Computed values

Calculations on Ni₄GaAl in C2/m, monoclinic with r2SCAN yield a Fermi-level DOS projected onto Ni 3d orbitals (per eV per Ni atom) of 0.62, a Fermi-level DOS projected onto Ga 4s orbitals (per eV per Ga atom) of 0.048, a Fermi-level DOS projected onto Ga 4p orbitals (per eV per Ga atom) of 0.22 and a Fermi-level DOS projected onto Al 3p orbitals (per eV per Al atom) of 0.21.